{"formula": "a free-standing (111) film of 4 cation layers cut from polar orthorhombic (Pca21) HfO2", "case": "polar axis c, with 1 × (OH⁻ added on the positive face and H⁺ added on the negative face) per 45 Å² cell", "xc": "one-shot HSE06 on r2SCAN+rVV10 orbitals and geometries", "remark": "not checked against measurements; sensitive to the arrangement of H; the k-mesh can miss a band edge", "electron affinity (from the bulk band edge, polarization's positive face) [eV]": 1.54, "electron affinity (from the bulk band edge, polarization's negative face) [eV]": 1.11}
{"formula": "isolated slab with 6 metal-atom layers built from bulk antipolar Pbca Hf0.5Zr0.5O2 in the (010) orientation", "case": "indexed on a 10.0 × 5.2 × 5.1 Å cell, Hf and Zr in alternate planes, with 5 H2O taken up on each face per 51 Å² cell", "xc": "r2SCAN+rVV10", "remark": "not checked against measurements; some molecules are loosely bound and turn easily; sensitive to the arrangement of H; the k-mesh can miss a band edge", "electron affinity (from the bulk band edge, face with the higher vacuum level) [eV]": 1.58, "electron affinity (from the bulk band edge, face with the lower vacuum level) [eV]": 1.38}
{"formula": "I41/amd TiO2 (anatase) as a freestanding (101) slab 2 cation layers thick", "case": "bare", "xc": "HSE06 on r2SCAN+rVV10 geometries", "remark": "not checked against measurements; the k-mesh can miss a band edge", "electron affinity (from the bulk band edge, mean of both faces) [eV]": 4.57}
{"formula": "a free-standing (001) film of 5 cation layers cut from monoclinic (P21/c) ZrO2", "case": "bare", "xc": "HSE06 on r2SCAN+rVV10 geometries", "remark": "not checked against measurements; the k-mesh can miss a band edge", "electron affinity (from the bulk band edge, mean of both faces) [eV]": 3.10}